Relaxed structures from a DFT study of interstitial O near the interface of SiO2 on Si(001) (model 3)

They can include metastable forms and reference structures, such as a clean host or a free molecule. Learned potentials proposed many of the starting structures, and made any amorphous part.

A periodic cell (H6O70Si133), relaxed in r2SCAN:
209
Lattice="10.8886 0 0 0 10.8886 0 0.5359 0.1607 30.0152" pbc="T T T"
O 8.314 2.7 0.237
O 2.803 8.19 0.152
Si 4.384 4.1 0.641
Si 1.649 7.095 0.602
Si 3.927 9.311 0.621
Si 1.285 1.281 0.719
Si 9.13 9.097 0.733
Si 7.241 1.562 0.77
Si 9.432 3.771 0.817
Si 7.439 7.378 0.756
Si 2.801 5.405 1.852
Si 8.311 5.515 1.95
Si 5.565 8.204 1.94
Si 2.827 0.032 1.969
Si 0.075 8.2 1.962
Si 5.663 2.764 2.057
Si 8.285 10.838 2.091
Si 10.921 2.613 2.17
Si 4.212 1.384 3.334
Si 1.465 4.082 3.326
Si 4.202 6.761 3.26
Si 1.438 9.567 3.337
Si 6.967 4.167 3.389
Si 9.69 6.786 3.371
Si 6.822 9.563 3.408
Si 9.612 1.264 3.511
Si 2.826 8.149 4.631
Si 2.832 2.734 4.697
Si 8.268 2.735 4.747
Si 0.125 5.422 4.738
Si 5.535 5.465 4.718
Si 8.254 8.161 4.691
Si 5.509 0.035 4.768
Si 0.123 10.842 4.809
Si 1.472 1.371 6.093
Si 6.893 1.396 6.103
Si 4.181 4.098 6.077
Si 9.638 4.066 6.108
Si 1.483 6.811 6.054
Si 6.896 6.821 6.084
Si 4.142 9.514 6.063
Si 9.606 9.493 6.106
Si 5.535 2.745 7.449
Si 8.246 5.432 7.439
Si 2.818 5.46 7.44
Si 10.984 8.132 7.432
Si 5.519 8.18 7.439
Si 2.798 10.873 7.445
Si 8.259 10.9 7.442
Si 10.989 2.704 7.47
Si 9.619 1.343 8.843
Si 4.165 1.373 8.768
Si 1.456 4.087 8.798
Si 6.88 4.096 8.836
Si 4.157 6.828 8.825
Si 9.624 6.777 8.789
Si 1.433 9.5 8.806
Si 6.878 9.555 8.791
Si 2.825 2.727 10.138
Si 8.236 8.147 10.1
Si 5.506 10.928 10.136
Si 8.256 2.733 10.19
Si 5.484 5.449 10.189
Si 10.982 5.429 10.164
Si 2.795 8.185 10.214
Si 10.97 10.826 10.191
Si 1.503 1.323 11.466
Si 6.825 1.402 11.516
Si 6.862 6.838 11.487
Si 9.573 9.434 11.52
Si 4.167 9.607 11.542
Si 4.108 4.097 11.574
Si 9.636 4.092 11.553
Si 1.441 6.766 11.56
Si 11.058 2.66 12.799
Si 8.206 5.485 12.847
Si 5.523 8.224 12.849
Si 8.14 10.815 12.763
Si 5.498 2.789 12.934
Si 10.909 8.041 12.918
Si 2.859 0.097 12.957
Si 2.747 5.415 13.009
Si 9.556 1.289 13.944
Si 1.425 9.494 14.101
Si 4.216 6.872 14.236
Si 6.873 4.176 14.266
Si 6.851 9.55 14.272
Si 4.199 1.522 14.422
Si 1.363 3.964 14.371
Si 9.509 6.706 14.373
Si 8.506 2.855 15.322
Si 10.88 10.84 15.319
Si 10.205 4.654 15.43
Si 2.753 8.202 15.499
Si 5.635 0.121 15.694
Si 5.759 5.784 15.667
Si 8.263 8.25 15.669
Si 3.055 3.091 15.898
O 0.901 1.123 16.015
O 1.677 7.202 16.315
Si 7.483 1.274 16.897
Si 4.016 9.662 16.885
Si 9.54 9.774 16.875
Si 4.247 4.807 17.051
O 2.572 2.356 17.331
Si 6.944 7.18 17.269
Si 0.984 1.974 17.382
O 8.511 10.975 17.409
Si 10.791 4.029 17.547
H 3.104 10.577 17.632
O 3.373 6.005 17.812
Si 1.779 6.455 17.78
O 1.122 5.003 18.03
O 10.291 8.986 18.118
O 6.963 2.091 18.206
O 5.121 4.014 18.178
Si 5.405 8.577 18.392
O 0.485 1 18.583
H 9.77 3.878 18.591
Si 6.459 3.469 18.887
O 7.663 4.558 18.888
Si 10.887 7.674 18.919
O 9.685 6.535 18.951
Si 8.102 6.12 19.131
O 6.043 9.865 19.22
O 4.83 7.593 19.582
Si 11.081 1.202 20.163
O 6.029 3.139 20.395
O 0.365 8.18 20.423
O 9.491 1.186 20.527
O 0.841 2.623 20.559
O 7.825 6.378 20.73
Si 5.755 10.444 20.71
O 4.776 0.838 20.751
O 3.413 3.044 20.942
O 0.859 10.805 20.897
Si 4.854 2.39 21.208
Si 4.659 7.732 21.186
O 7.165 10.921 21.313
O 1.718 5.008 21.361
Si 11.061 9.434 21.43
Si 1.925 3.384 21.486
Si 8.719 0.243 21.612
O 3.135 7.322 21.554
O 5.04 9.264 21.575
O 9.465 9.691 21.599
O 5.615 6.724 22
Si 7.112 6.152 22.177
Si 2.434 6.089 22.336
O 7.076 4.595 22.649
O 5.3 2.562 22.756
O 0.834 9.12 22.857
O 1.644 2.826 22.974
O 8.842 0.912 23.069
O 3.573 5.245 23.118
O 7.816 7.002 23.363
O 1.421 6.653 23.454
Si 6.298 3.525 23.599
H 2.073 3.222 23.74
Si 0.741 8.007 24.016
O 7.306 2.566 24.418
O 10.114 7.663 24.365
Si 8.151 1.186 24.496
O 5.423 4.359 24.681
Si 3.994 5.103 24.664
Si 8.634 7.207 24.742
O 7.212 10.803 24.911
O 2.808 4.186 25.3
O 1.455 8.562 25.334
O 4.087 6.554 25.357
O 9.361 1.392 25.546
O 8.68 5.793 25.547
O 8.016 8.383 25.68
O 5.488 8.803 25.709
Si 6.92 9.555 25.917
H 2.871 10.585 25.9
O 0.785 2.686 26.123
Si 4.601 7.646 26.439
Si 2.207 9.414 26.482
Si 10.2 2.216 26.644
Si 2.061 3.561 26.592
O 9.388 3.584 26.983
Si 8.976 5.157 27.009
O 3.327 8.395 27.104
O 3.124 2.602 27.336
O 5.292 4.143 27.43
O 6.94 10.18 27.418
O 5.473 6.821 27.538
O 1.641 4.776 27.562
O 1.139 9.926 27.589
O 5.377 1.434 27.737
O 10.192 6.015 27.684
O 10.422 1.186 27.882
O 7.629 5.293 27.884
Si 4.571 2.805 28.019
Si 6.043 5.418 28.122
Si 6.153 0.218 28.489
Si 0.589 5.512 28.544
Si 11.052 10.747 28.586
O 9.918 9.739 29.172
O 1.383 6.712 29.279
H 7.679 7.308 29.338
O 5.097 10.175 29.293
O 7.21 0.915 29.484
O 4.407 3.095 29.605
O 10.916 4.431 29.599
H 2.327 2.372 29.722
O 5.752 5.344 29.722
O 0.962 0.305 29.915

A periodic cell (H6O70Si133), relaxed in r2SCAN:
209
Lattice="10.8886 0 0 0 10.8886 0 0.5359 0.1607 30.0152" pbc="T T T"
O 2.805 8.191 0.136
O 8.319 2.705 0.237
Si 4.38 4.103 0.627
Si 1.643 7.101 0.58
Si 3.928 9.312 0.61
Si 1.269 1.302 0.696
Si 9.135 9.098 0.739
Si 7.246 1.563 0.76
Si 9.422 3.783 0.83
Si 7.444 7.382 0.764
Si 2.806 5.415 1.835
Si 2.825 0.046 1.94
Si 5.571 8.217 1.939
Si 5.675 2.778 2.043
Si 8.318 5.528 1.968
Si 0.089 8.213 1.955
Si 8.3 10.851 2.087
Si 0.042 2.634 2.171
Si 4.224 1.394 3.312
Si 1.487 4.102 3.321
Si 4.216 6.767 3.25
Si 1.456 9.58 3.326
Si 6.979 4.171 3.393
Si 9.716 6.804 3.371
Si 6.84 9.577 3.403
Si 9.631 1.277 3.51
Si 2.855 8.17 4.618
Si 2.864 2.753 4.684
Si 0.173 5.461 4.735
Si 5.559 5.482 4.715
Si 8.286 8.185 4.686
Si 5.535 0.059 4.756
Si 8.299 2.755 4.753
Si 0.154 10.862 4.804
Si 4.176 9.53 6.046
Si 1.514 1.39 6.082
Si 6.92 1.413 6.106
Si 4.216 4.111 6.074
Si 9.692 4.102 6.085
Si 1.532 6.848 6.067
Si 6.936 6.838 6.073
Si 9.639 9.518 6.106
Si 0.155 2.746 7.445
Si 2.879 5.487 7.445
Si 8.316 5.468 7.42
Si 0.145 8.183 7.442
Si 5.564 8.206 7.421
Si 2.854 10.901 7.432
Si 8.299 10.927 7.448
Si 5.577 2.773 7.457
Si 4.217 1.384 8.777
Si 9.665 1.41 8.815
Si 1.518 4.11 8.793
Si 6.973 4.12 8.808
Si 4.248 6.839 8.826
Si 9.68 6.818 8.789
Si 1.484 9.569 8.815
Si 6.911 9.573 8.789
Si 2.898 2.759 10.144
Si 11.027 5.441 10.146
Si 8.291 8.194 10.101
Si 5.574 0.069 10.158
Si 11.036 0.077 10.178
Si 8.307 2.762 10.206
Si 5.654 5.487 10.18
Si 2.857 8.205 10.166
Si 9.599 9.592 11.438
Si 1.525 1.463 11.539
Si 4.324 4.067 11.501
Si 1.515 6.775 11.49
Si 4.21 9.609 11.508
Si 6.911 1.416 11.571
Si 9.677 4.13 11.574
Si 7.022 6.844 11.559
Si 10.925 8.159 12.689
Si 2.975 5.418 12.807
Si 5.62 8.254 12.802
Si 2.874 0.104 12.892
Si 11.074 2.821 12.935
Si 8.252 10.903 12.878
Si 5.62 2.784 13.028
Si 8.37 5.49 13.007
Si 1.405 9.502 13.945
Si 4.302 6.869 14.107
Si 9.639 1.399 14.163
Si 1.625 4.191 14.287
Si 9.741 6.933 14.325
Si 6.884 9.546 14.286
Si 4.221 1.399 14.381
Si 6.988 4.19 14.452
Si 2.602 7.997 15.224
Si 0.893 6.228 15.314
Si 10.88 10.687 15.358
Si 8.447 2.738 15.689
Si 5.631 5.749 15.711
Si 8.229 8.18 15.678
Si 5.48 10.806 15.735
Si 3.046 2.925 15.764
O 1.182 0.609 16.149
Si 3.784 9.36 16.813
Si 9.406 9.706 16.93
Si 7.245 1.1 16.968
Si 4.108 4.564 16.969
O 2.408 2.411 17.241
Si 6.849 7.091 17.256
Si 0.977 1.65 17.364
Si 10.134 3.188 17.405
Si 1.213 5.687 17.489
O 8.371 10.883 17.464
H 2.902 10.267 17.593
O 2.801 5.308 17.657
O 11.014 4.524 17.828
O 5.019 3.953 18.172
O 10.075 8.966 18.242
O 6.731 1.927 18.285
Si 5.242 8.424 18.345
O 0.988 6.966 18.47
H 9.403 2.811 18.631
O 0.683 0.796 18.713
Si 6.312 3.357 18.918
O 7.557 4.414 18.892
O 9.416 6.506 19.054
Si 10.556 7.657 19.088
O 5.789 9.778 19.128
Si 7.877 6.002 19.157
O 4.709 7.414 19.542
Si 11.057 1.04 20.229
O 5.864 3.111 20.437
O 9.44 0.95 20.454
O 10.954 8.132 20.581
O 0.696 2.494 20.669
O 7.569 6.266 20.741
Si 5.634 10.321 20.653
O 4.729 0.756 20.792
O 3.276 2.888 21.048
Si 4.497 7.609 21.144
O 0.803 10.693 21.064
O 7.111 10.668 21.182
Si 4.75 2.298 21.276
O 1.59 4.879 21.385
O 2.969 7.215 21.515
O 4.888 9.146 21.498
Si 8.602 0.165 21.615
Si 1.789 3.263 21.572
Si 10.962 9.364 21.629
O 5.424 6.64 22.036
O 9.405 9.691 21.951
Si 6.92 6.07 22.212
Si 2.314 5.978 22.329
O 6.945 4.517 22.689
O 5.228 2.458 22.818
O 8.55 1.077 22.941
O 0.849 9.001 22.985
O 1.506 2.762 23.079
O 3.481 5.161 23.1
O 7.626 6.939 23.385
O 1.338 6.507 23.498
Si 6.184 3.462 23.664
H 1.942 3.19 23.824
Si 0.648 7.841 24.084
O 9.986 7.529 24.256
Si 8.066 1.206 24.472
O 7.178 2.557 24.558
O 5.305 4.324 24.711
Si 3.897 5.094 24.652
Si 8.517 7.134 24.72
O 7.216 10.764 24.89
O 2.713 4.205 25.318
O 4.032 6.563 25.303
O 9.365 1.401 25.421
O 8.584 5.73 25.542
O 1.256 8.305 25.493
O 7.978 8.336 25.674
O 5.46 8.8 25.694
H 2.677 10.401 25.678
Si 6.903 9.53 25.904
O 0.756 2.668 26.158
Si 4.571 7.631 26.401
Si 2.103 9.297 26.455
Si 10.152 2.182 26.595
Si 2.031 3.543 26.622
O 9.326 3.535 26.964
Si 8.939 5.113 26.997
O 3.301 8.376 27.081
O 3.125 2.586 27.322
O 5.298 4.122 27.426
O 6.94 10.168 27.401
O 5.453 6.794 27.483
O 1.647 4.746 27.619
O 10.186 5.967 27.626
O 1.139 9.921 27.598
O 5.375 1.419 27.733
O 10.331 1.117 27.809
O 7.621 5.285 27.913
Si 4.57 2.79 28.012
Si 6.029 5.41 28.106
Si 6.162 0.207 28.478
Si 0.568 5.515 28.538
Si 11.019 10.738 28.565
O 9.912 9.714 29.171
O 1.349 6.734 29.263
H 7.693 7.302 29.346
O 5.112 10.16 29.284
O 7.219 0.909 29.474
O 4.41 3.086 29.6
O 10.884 4.46 29.61
H 2.318 2.4 29.708
O 5.718 5.363 29.703
O 0.911 0.365 29.88

A periodic cell (H6O70Si133, charge -2), relaxed in r2SCAN:
209
Lattice="10.8886 0 0 0 10.8886 0 0.5359 0.1607 30.0152" pbc="T T T"
O 2.81 8.194 0.155
O 8.316 2.705 0.251
Si 1.659 7.106 0.643
Si 4.405 4.109 0.666
Si 3.93 9.31 0.659
Si 1.302 1.293 0.755
Si 7.249 1.567 0.809
Si 7.461 7.385 0.813
Si 9.142 9.104 0.787
Si 9.427 3.768 0.866
Si 2.817 5.41 1.868
Si 2.836 0.031 1.999
Si 8.331 5.518 1.997
Si 0.09 8.211 2
Si 5.575 8.215 1.969
Si 5.679 2.776 2.086
Si 8.295 10.846 2.125
Si 10.922 2.605 2.2
Si 1.484 4.08 3.339
Si 4.216 6.767 3.286
Si 4.226 1.392 3.358
Si 6.983 4.174 3.431
Si 9.715 6.794 3.409
Si 1.456 9.568 3.379
Si 6.835 9.571 3.439
Si 9.617 1.267 3.554
Si 2.851 8.151 4.649
Si 2.85 2.742 4.704
Si 0.163 5.427 4.748
Si 5.551 5.48 4.739
Si 8.277 8.173 4.694
Si 5.526 0.047 4.783
Si 8.283 2.745 4.774
Si 0.137 10.846 4.834
Si 1.496 1.38 6.104
Si 6.909 1.401 6.128
Si 4.199 4.102 6.088
Si 9.677 4.074 6.114
Si 1.519 6.811 6.079
Si 6.93 6.837 6.094
Si 4.168 9.518 6.077
Si 9.619 9.492 6.128
Si 8.293 5.447 7.421
Si 11.013 8.141 7.431
Si 5.557 8.193 7.437
Si 2.83 10.884 7.435
Si 0.133 2.719 7.466
Si 5.552 2.758 7.45
Si 2.852 5.454 7.454
Si 8.278 10.903 7.451
Si 4.185 1.381 8.771
Si 9.64 1.369 8.83
Si 1.493 4.077 8.819
Si 6.935 4.105 8.803
Si 4.21 6.828 8.817
Si 9.661 6.784 8.792
Si 1.461 9.526 8.794
Si 6.903 9.557 8.815
Si 5.529 0.064 10.131
Si 2.832 8.193 10.15
Si 8.285 8.154 10.095
Si 2.854 2.71 10.16
Si 8.277 2.748 10.169
Si 11.014 5.424 10.151
Si 5.58 5.458 10.153
Si 11.002 10.876 10.159
Si 1.498 1.337 11.519
Si 6.859 1.423 11.518
Si 4.229 4.078 11.51
Si 9.659 4.089 11.543
Si 1.504 6.774 11.495
Si 6.947 6.823 11.501
Si 9.617 9.493 11.477
Si 4.164 9.617 11.493
Si 5.574 8.258 12.746
Si 8.198 10.859 12.749
Si 11.04 2.702 12.841
Si 10.973 8.097 12.797
Si 2.899 5.442 12.853
Si 8.278 5.463 12.891
Si 5.548 2.783 12.959
Si 2.818 10.897 12.952
Si 9.586 1.281 14.043
Si 4.305 6.896 14.116
Si 1.533 4.067 14.208
Si 1.438 9.371 14.182
Si 6.872 9.56 14.201
Si 4.183 1.41 14.347
Si 6.939 4.168 14.342
Si 9.646 6.811 14.264
Si 10.892 10.75 15.386
Si 8.345 2.654 15.474
Si 11.023 5.389 15.546
Si 2.833 8.039 15.54
Si 8.354 8.319 15.543
Si 5.889 5.935 15.586
Si 5.545 10.893 15.643
Si 3.014 2.965 15.706
O 1.053 0.956 16.026
Si 10.037 3.647 16.752
O 4.878 5.579 16.821
Si 7.212 1.172 16.882
Si 1.661 6.487 16.935
Si 3.986 9.577 16.855
Si 9.402 9.84 16.918
Si 0.777 2.032 17.205
O 2.313 2.586 17.25
Si 3.83 4.451 17.246
Si 7.049 7.287 17.17
O 8.304 10.957 17.434
H 3.052 10.488 17.581
O 2.54 5.342 17.731
H 9.59 4.018 18.113
O 0.95 7.349 18.124
O 6.681 2.026 18.177
Si 5.423 8.555 18.338
O 9.829 9.033 18.298
O 4.655 3.703 18.434
O 11.161 1.209 18.516
O 7.288 4.54 18.802
Si 6.164 3.362 18.918
O 9.514 6.407 18.946
Si 10.506 7.702 18.941
Si 7.905 6.047 19.064
O 5.97 9.851 19.229
O 4.862 7.499 19.5
Si 10.925 1.217 20.107
O 9.344 1.191 20.519
O 5.948 3.028 20.48
O 10.964 8.1 20.451
O 0.732 2.555 20.66
O 7.697 6.271 20.692
Si 5.653 10.389 20.722
O 0.688 10.737 20.701
O 4.646 0.759 20.832
O 3.311 2.965 21.081
Si 4.603 7.636 21.097
Si 4.758 2.307 21.301
O 1.605 4.936 21.407
O 3.071 7.221 21.426
Si 10.912 9.421 21.379
O 7.04 10.891 21.363
O 4.947 9.166 21.531
Si 8.591 0.272 21.635
Si 1.812 3.319 21.577
O 9.348 9.732 21.685
O 5.529 6.656 21.984
Si 7.028 6.085 22.158
Si 2.356 6.06 22.297
O 6.996 4.538 22.667
O 5.234 2.486 22.843
O 0.793 9.162 22.768
O 8.717 1 23.065
O 1.515 2.807 23.08
O 3.485 5.244 23.123
O 7.757 6.946 23.33
O 1.37 6.703 23.399
Si 6.219 3.497 23.648
H 1.946 3.231 23.829
Si 0.687 8.061 23.944
O 10.047 7.73 24.268
Si 8.098 1.216 24.534
O 7.227 2.583 24.518
O 5.34 4.372 24.689
Si 3.918 5.127 24.666
Si 8.598 7.208 24.692
O 7.191 10.807 24.941
O 2.74 4.223 25.329
O 4.044 6.587 25.331
O 1.393 8.619 25.266
O 9.346 1.422 25.538
O 8.729 5.811 25.518
O 7.957 8.364 25.642
O 5.443 8.828 25.746
Si 6.891 9.554 25.942
H 2.837 10.597 25.881
O 0.77 2.693 26.178
Si 4.545 7.657 26.445
Si 2.145 9.434 26.448
Si 2.047 3.571 26.642
Si 10.169 2.232 26.668
O 9.356 3.606 26.981
Si 8.98 5.189 27
O 3.245 8.395 27.071
O 3.143 2.615 27.336
O 5.318 4.135 27.431
O 6.943 10.172 27.442
O 5.399 6.815 27.539
O 1.069 9.95 27.539
O 1.643 4.777 27.624
O 5.382 1.425 27.75
O 10.206 6.022 27.683
O 7.613 5.37 27.83
O 10.361 1.19 27.894
Si 4.59 2.806 28.036
Si 6.031 5.433 28.124
Si 6.159 0.215 28.525
Si 0.579 5.525 28.592
Si 11.035 10.766 28.6
O 9.931 9.755 29.216
O 1.374 6.726 29.316
O 5.099 10.17 29.314
H 7.7 7.301 29.394
O 7.212 0.925 29.508
O 4.433 3.107 29.613
O 10.884 4.443 29.622
O 5.77 5.346 29.721
H 2.362 2.421 29.8
O 1.019 0.347 29.862

A periodic cell (H6O70Si133), relaxed in r2SCAN:
209
Lattice="10.8886 0 0 0 10.8886 0 0.5359 0.1607 30.0152" pbc="T T T"
O 2.812 8.196 0.144
O 8.316 2.711 0.235
Si 4.399 4.11 0.622
Si 1.656 7.105 0.596
Si 3.934 9.316 0.618
Si 1.289 1.286 0.708
Si 9.14 9.104 0.737
Si 7.247 1.566 0.762
Si 9.43 3.78 0.823
Si 7.451 7.382 0.76
Si 2.817 5.413 1.838
Si 5.576 8.212 1.937
Si 2.833 0.038 1.963
Si 5.674 2.775 2.047
Si 8.32 5.523 1.962
Si 0.09 8.211 1.962
Si 8.297 10.849 2.088
Si 0.041 2.62 2.165
Si 4.226 1.391 3.324
Si 1.484 4.09 3.313
Si 4.217 6.766 3.254
Si 1.454 9.572 3.341
Si 6.979 4.168 3.393
Si 9.712 6.795 3.371
Si 6.838 9.571 3.402
Si 9.626 1.271 3.511
Si 2.849 8.155 4.631
Si 2.851 2.744 4.687
Si 0.158 5.436 4.731
Si 5.552 5.474 4.717
Si 8.276 8.174 4.685
Si 5.529 0.046 4.76
Si 8.288 2.742 4.754
Si 0.14 10.851 4.811
Si 1.497 1.381 6.086
Si 6.909 1.399 6.108
Si 4.2 4.103 6.072
Si 9.675 4.08 6.095
Si 1.514 6.818 6.063
Si 6.925 6.83 6.075
Si 4.17 9.521 6.057
Si 9.624 9.501 6.109
Si 5.553 2.757 7.449
Si 8.291 5.449 7.422
Si 11.013 8.149 7.434
Si 5.555 8.191 7.433
Si 2.831 10.887 7.434
Si 0.133 2.721 7.463
Si 2.849 5.458 7.451
Si 8.278 10.905 7.452
Si 4.188 1.381 8.773
Si 9.643 1.369 8.829
Si 1.493 4.079 8.819
Si 6.933 4.106 8.805
Si 4.211 6.827 8.815
Si 9.663 6.785 8.791
Si 1.463 9.531 8.798
Si 6.903 9.555 8.81
Si 5.532 0.06 10.145
Si 8.286 8.154 10.114
Si 2.855 2.712 10.178
Si 8.279 2.748 10.186
Si 11.011 5.426 10.169
Si 5.576 5.458 10.17
Si 2.834 8.192 10.168
Si 11.005 10.882 10.179
Si 1.495 1.345 11.544
Si 6.863 1.418 11.532
Si 4.227 4.081 11.533
Si 1.5 6.778 11.513
Si 6.944 6.824 11.516
Si 9.618 9.497 11.493
Si 4.168 9.617 11.511
Si 9.651 4.096 11.565
Si 10.971 8.097 12.83
Si 5.577 8.263 12.775
Si 8.199 10.86 12.784
Si 11.037 2.708 12.884
Si 2.899 5.446 12.89
Si 8.274 5.465 12.929
Si 5.552 2.781 12.988
Si 2.819 10.9 12.986
Si 9.585 1.281 14.08
Si 4.317 6.897 14.14
Si 1.443 9.366 14.213
Si 6.877 9.558 14.234
Si 1.531 4.074 14.251
Si 9.646 6.812 14.299
Si 4.19 1.41 14.377
Si 6.938 4.16 14.381
Si 10.902 10.75 15.428
Si 8.352 2.654 15.524
Si 11.017 5.391 15.594
Si 5.883 5.934 15.634
Si 2.84 8.031 15.578
Si 8.358 8.319 15.583
Si 3.024 2.968 15.748
Si 5.545 10.89 15.679
O 1.062 0.973 16.027
Si 10.051 3.64 16.803
O 4.813 5.636 16.827
Si 7.21 1.169 16.923
Si 3.984 9.578 16.886
Si 1.655 6.489 16.983
Si 9.41 9.841 16.966
Si 0.794 2.019 17.24
Si 7.052 7.283 17.206
O 2.33 2.572 17.279
Si 3.821 4.468 17.287
O 8.307 10.957 17.458
H 3.041 10.494 17.591
O 2.511 5.326 17.772
O 0.954 7.375 18.149
O 6.675 2.025 18.203
H 9.603 4.008 18.161
O 9.824 9.031 18.335
O 4.681 3.731 18.444
Si 5.42 8.558 18.37
O 11.168 1.166 18.519
O 7.308 4.536 18.804
Si 6.176 3.368 18.95
O 9.525 6.405 18.956
Si 10.511 7.705 18.985
Si 7.921 6.037 19.093
O 5.969 9.858 19.239
O 4.856 7.496 19.509
Si 10.936 1.202 20.119
O 9.353 1.177 20.514
O 5.952 3.037 20.504
O 10.963 8.098 20.489
O 0.743 2.556 20.627
O 7.7 6.27 20.704
Si 5.659 10.389 20.743
O 0.705 10.731 20.722
O 4.658 0.763 20.846
O 3.315 2.964 21.078
Si 4.596 7.634 21.111
Si 4.759 2.309 21.322
O 1.605 4.936 21.387
O 3.061 7.225 21.425
Si 10.928 9.425 21.419
O 7.055 10.878 21.368
O 4.95 9.161 21.538
Si 8.601 0.276 21.647
Si 1.811 3.32 21.563
O 9.368 9.743 21.728
O 5.522 6.642 21.98
Si 7.021 6.08 22.17
Si 2.351 6.054 22.289
O 7.003 4.534 22.674
O 0.819 9.159 22.799
O 5.231 2.49 22.863
O 8.713 1.039 23.058
O 1.497 2.803 23.059
O 3.488 5.237 23.104
O 7.738 6.956 23.333
O 1.371 6.685 23.401
Si 6.22 3.502 23.661
H 1.938 3.214 23.811
Si 0.69 8.039 23.955
O 10.044 7.712 24.249
Si 8.092 1.224 24.53
O 7.221 2.589 24.543
Si 3.915 5.13 24.648
O 5.345 4.393 24.692
Si 8.595 7.205 24.683
O 7.192 10.804 24.916
O 2.742 4.214 25.305
O 4.021 6.59 25.321
O 1.374 8.572 25.301
O 9.337 1.408 25.544
O 8.715 5.803 25.505
O 7.969 8.363 25.641
O 5.449 8.821 25.712
H 2.815 10.586 25.83
Si 6.895 9.549 25.909
O 0.765 2.689 26.157
Si 4.546 7.661 26.418
Si 2.149 9.427 26.433
Si 2.043 3.566 26.61
Si 10.168 2.231 26.653
O 9.36 3.604 26.982
Si 8.973 5.184 26.98
O 3.267 8.414 27.07
O 3.131 2.61 27.322
O 5.309 4.136 27.417
O 6.941 10.167 27.415
O 5.404 6.82 27.516
O 1.097 9.959 27.548
O 1.643 4.775 27.596
O 5.38 1.43 27.729
O 10.194 6.026 27.669
O 7.613 5.361 27.83
O 10.372 1.2 27.895
Si 4.58 2.806 28.006
Si 6.028 5.436 28.092
Si 6.16 0.216 28.481
Si 0.58 5.529 28.547
Si 11.032 10.764 28.575
O 9.917 9.743 29.175
O 1.372 6.732 29.28
H 7.698 7.306 29.342
O 5.104 10.178 29.291
O 7.217 0.918 29.476
O 4.419 3.1 29.593
O 10.901 4.456 29.605
H 2.339 2.386 29.723
O 5.761 5.354 29.698
O 0.969 0.32 29.89
